First-principles data

According to r2SCAN with HSE06's shift, 51.2In2O3-42.5ZnO-6.3Ga2O3 glass (mol%) (remark: a learned potential made the glass) has a refractive index (633 nm) of 2.138.

At the r2SCAN with HSE06's shift level, amorphous Ga51Si30Zn19 oxide (remark: a learned potential made the glass) shows a refractive index (633 nm) of 1.753.

According to r2SCAN with HSE06's shift, Si54H46 glass (1.848 g/cm3) (remark: a learned potential made the glass; this method failed a lab check: refractive index) has a refractive index (633 nm) of 2.967.

According to r2SCAN with HSE06's shift, 48.1In2O3-37ZnO-14.8SiO2 glass (mol%) (remark: a learned potential made the glass) has a refractive index (633 nm) of 2.048.

According to r2SCAN with HSE06's shift, Si12B10C46H32 glass (2.359 g/cm3) (remark: a learned potential made the glass; this method failed a lab check: refractive index) has a refractive index (633 nm) of 2.678.

According to r2SCAN with HSE06's shift, B51N21H28 glass (2.017 g/cm3) (remark: a learned potential made the glass; this method failed a lab check: refractive index) has a refractive index (633 nm) of 2.406.

According to r2SCAN with HSE06's shift, 71SnO2-16.1Ga2O3-12.9In2O3 glass (mol%) (remark: a learned potential made the glass) has a refractive index (633 nm) of 2.053.

At the r2SCAN with HSE06's shift level, Si0.54Al0.26La0.14B0.06O0.795N0.65 glass (remark: a learned potential made the glass) shows a refractive index (633 nm) of 1.856.

At the r2SCAN with HSE06's shift level, 83.5In2O3-16.5ZnO glass (mol%) (remark: a learned potential made the glass) shows a refractive index (633 nm) of 2.153.

At the r2SCAN with HSE06's shift level, 71SnO2-18.7Ga2O3-10.3Al2O3 glass (mol%) (remark: a learned potential made the glass) shows a refractive index (633 nm) of 1.974.

At the r2SCAN with HSE06's shift level, Si31C38H31 glass (2.325 g/cm3) (remark: a learned potential made the glass; this method failed a lab check: refractive index) shows a refractive index (633 nm) of 2.361.

At the r2SCAN with HSE06's shift level, 82.4ZnO-17.6Al2O3 glass (mol%) (remark: a learned potential made the glass) shows a refractive index (633 nm) of 1.881.

At the r2SCAN with HSE06's shift level, 88.3SnO2-7.3Ga2O3-4.5In2O3 glass (mol%) (remark: a learned potential made the glass) shows a refractive index (633 nm) of 2.078.

According to r2SCAN with HSE06's shift, amorphous Zn70Hf30 oxide (remark: a learned potential made the glass) has a refractive index (633 nm) of 2.015.

According to r2SCAN with HSE06's shift, 37In2O3-51.9ZnO-11.1Al2O3 glass (mol%) (remark: a learned potential made the glass) has a refractive index (633 nm) of 2.045.

At the r2SCAN with HSE06's shift level, 57.5ZnO-19.4In2O3-17.5SiO2-5.6Al2O3 glass (mol%) (remark: a learned potential made the glass) shows a refractive index (633 nm) of 1.918.

At the r2SCAN with HSE06's shift level, 45Ga2O3-21.7In2O3-33.3ZnO glass (mol%) (remark: a learned potential made the glass) shows a refractive index (633 nm) of 1.985.

At the r2SCAN with HSE06's shift level, 67.1ZnO-22Ga2O3-11GeO2 glass (mol%) (remark: a learned potential made the glass) shows a refractive index (633 nm) of 1.931.

At the r2SCAN with HSE06's shift level, 69.6Ga2O3-8.9In2O3-12.5SnO2-8.9ZnO glass (mol%) (remark: a learned potential made the glass) shows a refractive index (633 nm) of 1.933.

At the r2SCAN with HSE06's shift level, 69.3SnO2-20.3Al2O3-10.5Ga2O3 glass (mol%) (remark: a learned potential made the glass) shows a refractive index (633 nm) of 1.934.

At the r2SCAN with HSE06's shift level, B0.54Si0.38La0.08O1.147N0.362 glass (remark: a learned potential made the glass) shows a refractive index (633 nm) of 1.633.

At the r2SCAN with HSE06's shift level, Si54N25H21 glass (2.555 g/cm3) (remark: a learned potential made the glass; this method failed a lab check: refractive index) shows a refractive index (633 nm) of 3.143.

According to r2SCAN with HSE06's shift, 74.2ZnO-18.3WO3-7.5Ga2O3 glass (mol%) (remark: a learned potential made the glass) has a refractive index (633 nm) of 1.976.

At the r2SCAN with HSE06's shift level, 39.4In2O3-42.5SnO2-11Ga2O3-7.1Al2O3 glass (mol%) (remark: a learned potential made the glass) shows a refractive index (633 nm) of 2.040.

At the r2SCAN with HSE06's shift level, amorphous In63Ga20Zn17 oxide (remark: a learned potential made the glass) shows a refractive index (633 nm) of 2.094.

At the r2SCAN with HSE06's shift level, 51.5ZnO-19.8In2O3-28.7SnO2 glass (mol%) (remark: a learned potential made the glass) shows a refractive index (633 nm) of 2.115.

According to r2SCAN with HSE06's shift, Si29C37H34 glass (2.039 g/cm3) (remark: a learned potential made the glass; this method failed a lab check: refractive index) has a refractive index (633 nm) of 2.208.

At the r2SCAN with HSE06's shift level, 62ZnO-21SnO2-17SiO2 glass (mol%) (remark: a learned potential made the glass) shows a refractive index (633 nm) of 1.926.

At the r2SCAN with HSE06's shift level, 50.4In2O3-31.6HfO2-18ZnO glass (mol%) (remark: a learned potential made the glass) shows a refractive index (633 nm) of 2.091.

According to r2SCAN with HSE06's shift, amorphous In59Sn41 oxide (remark: a learned potential made the glass) has a refractive index (633 nm) of 2.112.

According to r2SCAN with HSE06's shift, 73.9In2O3-26.1GeO2 glass (mol%) (remark: a learned potential made the glass) has a refractive index (633 nm) of 2.086.

According to r2SCAN with HSE06's shift, amorphous Sn62In25Ga8Zn5 oxide (remark: a learned potential made the glass) has a refractive index (633 nm) of 2.090.